Calculated properties

When Hf3S5Te5Zr2 (P3m1) is calculated with optB88-vdW (remark: doubtful), the N(E) within ~0.4 eV of EF is 0.212 states/eV per atom.
When Te-site Sb (Sb_Te) (next to 3 Ta) in Se2TaTe2W (P3m1) (1 in 8) is calculated with r²SCAN+D3(BJ) (remark: doubtful: the average over energy may be far from the value at the Fermi level itself, and can even change the other way), the N(E) within ~0.4 eV of EF is 0.359 states/eV per atom.
We ran PBE+D3(BJ) on a 2D sheet of MoSeTe (P6_3mc) (3 layers) (remark: doubtful) and found that its valence band maximum below the vacuum level is 3.6 eV.
We ran HSE06 hybrid DFT on Na3LiAgCl3Br2 (Imm2) and found that its calculated electronic band gap is 4.3 eV.
We ran DFT-LDA on InAlO3 (R3c) and found that its cell volume per atom is 10 Å³/atom.
We ran DFT (PBE) on Br substituting for S in a sheet of InGaSSe (1 in 9) (remark: doubtful) and found that its substitution energy is 0.7 eV.
When O substituting for N in BN (F-43m) (1 in 27) is calculated with DFT (PBEsol), the a is 3.611 Å, the mean dopant-site bond length (CN = 4) is 1.653 Å and the ΔV/V (per-atom volumes) is 0.337 %.
When the Al4CuRu(100) surface (P2_1/m) (12.4 Å film) is calculated with DFT (PBEsol), the N(E) within ~0.2 eV of EF is 0.466 states/eV per atom.